According to transition-state theory on r2SCAN+rVV10 (no better than guessing on published processes), the initial uptake of (2,4-dimethylpentadienyl)(ethylcyclopentadienyl)ruthenium after the inhibitor acetylacetone (enol) (100 Pa; a layer with a one-molecule gap in each cell wherever it stays) on clean TiN(100) vs. amorphous Si3N4 (4.3 NH2/nm², 4.3 NH/nm²) (precursor supplied at 10 Pa) (remark: this method missed its lab check on sticking probabilities; first steps on ideal surfaces, not a film's selectivity; one patch of a glass that a learned potential made; the limits are for a further step that takes 1 s or no time; the slab has a lower form; this approach missed its lab check on selectivity; uptake on Si3N4 may be too low; uptake on TiN(100) may be too low) has a lower-bound estimate of the decadic logarithm of the uptake-rate ratio of TiN(100) to Si3N4 at 150 °C of -48.9 and an upper limit of log10 of the uptake rate on TiN(100) over that on Si3N4 at 150 °C of -41.2.